Computed values

r2SCAN meta-GGA run on NiPt2Ti [I4/mmm, tetragonal] finished: formation energy = -0.81 eV/atom
r2SCAN meta-GGA run on AgVZr [P4/nmm, tetragonal], under 7.5 GPa finished: change in volume = -5.504 %
DFT (PBEsol) run on TaNO [C2/m], -0.8% biaxial strain in the (001) plane finished: lowest optical phonon at the zone centre (negative if imaginary) = 74.59 cm⁻¹, mean electronic relative permittivity = 7.452, long-wavelength refractive index (mean over directions) = 2.730
HSE06 hybrid DFT run on Mg4GaSn [P4/mmm] finished: lowest optical phonon at the zone centre (negative if imaginary) = 92.89 cm⁻¹